Computed values

overall reaction PtF₆(g) + 3 CH₃CH₂OH(g) → Pt(s) + 3 CH₃CHO(g) + 6 HF(g) | RPBE//rev-vdW-DF2 (remark: this method missed its lab check, putting depositions too far uphill) | reaction energy without zero-point or thermal corrections -6.25 eV | free energy of reaction, ΔGr, at 200 °C and a partial pressure of 1 bar for each gas -10.11 eV | free energy of reaction, ΔGr, at 300 °C and a partial pressure of 1 bar for each gas -10.83 eV | free energy of reaction, ΔGr, at 400 °C and a partial pressure of 1 bar for each gas -11.55 eV